GFN1-xTB (tight binding) run on Ti₄ZrN₅ (space group I4/m, No. 87) finished: volume = 9.3 Å³ per atom
DFT-PBEsol run on Ta₂SrBaO₆ (space group P4/mmm, No. 123) finished: volume = 13.3 Å³ per atom
DFT-PBEsol run on Ba2BiTaO6 (space group R-3), +0.8% biaxial strain in the (0001) plane finished: volume = 15.7 Å³ per atom
DFT-PBE run on MgRuO3 (space group R-3) finished: volume = 10.8 Å³ per atom